Computed values

GGA-PBEsol gives tetragonal NiBa2P2 in #139 (under an applied pressure of 2 GPa) a spin polarization near the Fermi level of -9.75 % and a largest atomic spin magnetic moment of 0.321 μB.
MACE-MPA-0 (machine-learned potential) predicts that tetragonal In2AuNi2Co in #115 (remark: not the ground state) has a cell volume per atom of 16.1 Å3/atom.